Simulation summary

* FeCo3Pt4 (Pmma): r2SCAN E_form -0.20 eV/atom
* C13H9N2O3ReS (P-1): r2SCAN+rVV10 E_form -0.22 eV/atom